Calculated properties

* Ba2In2O5 in P4/mmm: DFT (LDA) (remark: doubtful: the gap is so narrow that the bands may be inverted) CBM effective mass 0.18 m₀
* Mg2SiGeSe6 in R3: hybrid DFT (HSE06) (remark: doubtful) CBM effective mass 0.36 m₀
* Ga2SSe2 in Imm2: TASK CBM effective mass 0.26 m₀
* Ba3CaS4 in P4/mmm: DFT-PBEsol CBM effective mass 0.44 m₀